First-principles data

formula; symmetry; case; theory; remark; result
tetragonal LaAuZn2Ge; I4mm, tetragonal; Pt_{Au}, 1 in 5; HSE; -; density of states within about 0.4 eV of the Fermi level 0.318 states/eV per atom
Mg2PtPd3; Cmmm; (010) surface, 6.1 Å film; optPBE-vdW; doubtful: it includes the strain energy of another functional's geometry; surface energy 1.43 J/m²